Formula	Symmetry	System	Method	Remark	Result
V$_{2}$WSi$_{6}$	C222	under uniaxial strain of +2% in the [001] direction	MACE-MPA-0 (machine-learned potential)	-	total energy per atom referenced to zero strain 6.283 meV/atom; uniaxial stress σ (positive in tension) 7.667 GPa
Pt$_{3}$AgCu$_{4}$	Pmm2	under uniaxial strain of -3% in the [010] direction, other dimensions fixed	r²SCAN	doubtful	total energy per atom referenced to zero strain 8.549 meV/atom
graphite (C)	P63/mmc	+0.75% uniaxial strain along [1-100]	rVV10	-	total energy per atom referenced to zero strain 1.509 meV/atom; uniaxial stress σ (positive in tension) 7.490 GPa
Cu$_{2}$CdSiSe$_{2}$Te$_{2}$	C2	under uniaxial strain of -3% in the [001] direction	PET-OMAD-S (machine-learned potential)	-	total energy per atom referenced to zero strain 2.680 meV/atom; uniaxial stress σ (positive in tension) -1.117 GPa
SnSi$_{5}$C$_{6}$	R3	under uniaxial strain of -3% in the [0001] direction, other dimensions fixed	PET-OMAD-S (machine-learned potential)	-	total energy per atom referenced to zero strain 15.28 meV/atom; uniaxial stress σ (positive in tension) -14.93 GPa
hcp Al	P6$_{3}$/mmc	[0001]–[11-20] shear strain: +5.4%	r²SCAN	doubtful: the k-mesh, or the interpolation on it, may be too coarse	total energy per atom referenced to zero strain 4.584 meV/atom; shear stress 0.928 GPa
Li$_{6}$UO$_{6}$	R-3m	+3% equibiaxial strain in (0001)	r²SCAN	-	total energy per atom referenced to zero strain 11.66 meV/atom; average in-plane normal stress (+ tensile, − compressive) 5.245 GPa
MnFeCo$_{2}$Ni	Fmm2	+2.4% biaxial strain parallel to (001), zero out-of-plane strain	SevenNet-0 (machine-learned potential)	doubtful: it relaxed to a cell whose proportions differ from the given one's by over 8%	total energy per atom referenced to zero strain 19.43 meV/atom; average in-plane normal stress (+ tensile, − compressive) 9.652 GPa
Ti$_{5}$Rh	C2/m	[001]–[010] shear strain: +1.12%	PET-MAD-S 1.6 (machine-learned potential)	-	total energy per atom referenced to zero strain 0.392 meV/atom; shear stress 0.719 GPa
Ti5MoFe6	Immm	+2.4% uniaxial strain along [100]	SevenNet-0 (machine-learned potential)	doubtful: it relaxed to a cell whose proportions differ from the given one's by over 8%	total energy per atom referenced to zero strain 2.748 meV/atom; uniaxial stress σ (positive in tension) 3.229 GPa
Ga$_{3}$Al$_{3}$P$_{4}$N$_{2}$	P3m1	-3.6% biaxial strain parallel to (11-20), zero out-of-plane strain	r²SCAN	-	total energy per atom referenced to zero strain 40.58 meV/atom; average in-plane normal stress (+ tensile, − compressive) -11.52 GPa
monoclinic ZrO2	P21/c	+1.5% shear strain between [010] and [100]	GGA-PBEsol	-	total energy per atom referenced to zero strain 1.068 meV/atom; shear stress 1.966 GPa